DFT results

Within SOGGA, GaLiS2 (P-4m2) is found to have an energy relative to the I-42d order of 18.64 meV/atom.
Within r2SCAN meta-GGA, AgZnTe2 (Amm2) (remark: doubtful: it includes the strain energy of another functional's geometry) is found to have an energy relative to the I-42d order of -7.545 meV/atom.
ZnMgSe2 (Pmn21) was studied in CAM-B3LYP (remark: doubtful: it includes the strain energy of another functional's geometry), where its energy relative to the I-42d order equals 0.230 meV/atom.
InAgSe2 (Amm2) was studied in r2SCAN meta-GGA, where its energy relative to the I-42d order equals 84.92 meV/atom.
Within mBEEF, SnZnAs2 (Amm2) (remark: doubtful: it includes the strain energy of another functional's geometry) is found to have an energy relative to the I-42d order of 50.55 meV/atom.
BeSiSb2 (Amm2) was studied in TM, where its energy relative to the I-42d order equals 53.05 meV/atom.
Within GGA-PBEsol, AlLiO2 (Cm) is found to have an energy relative to the I-42d order of 106.3 meV/atom.
AlAgS2 (Aem2) was studied in DFT-LDA (remark: doubtful: it includes the strain energy of another functional's geometry), where its energy relative to the I-42d order equals 65.80 meV/atom.
CuAsN2 (Fdd2) (I-4-type ordering) was studied in Hartree-Fock (remark: doubtful: it includes the strain energy of another functional's geometry), where its energy relative to the I-42d order equals 0.020 meV/atom.